DFT results

* As dangling bond (backed by one Al, one Ga and one In) with added OH near the interface of Al2O3 on As-terminated In0.5Ga0.5As(001), 0.8 Å into the In0.5Ga0.5As from interface 2, the lower As-terminated (001) face of In0.5Ga0.5As against Al2O3: r²SCAN (remark: one site in one model; a lower structure may be missing; the passivant doesn't stay bonded at the defect; the defect moves or rebonds away from this site; the same calculation in HSE06 missed its lab check) E(-1/-2) − E$_V$, with E$_V$ of In$_{0.5}$Ga$_{0.5}$As 0.19 eV